Calculated properties

compound; case; functional; remark; ¹⁷O quadrupolar coupling constant C_Q [MHz]; EFG asymmetry parameter η
amorphous multicomponent oxide with In, Ga and Zn cations in a mole ratio of 1:2:1; "O atom (bonded to 2 In and 1 Ga; 3.50 Å from the defect) at interstitial H (charge +1; as a hydroxyl; nearest metals Ga at 2.5 Å, Ga at 2.5 Å, Zn at 2.9 Å, In at 3.0 Å and In at 4.0 Å)"; r2SCAN; "such values missed their lab check; a learned potential made the glass; includes a lasting rearrangement of the glass"; 5.67; 0.25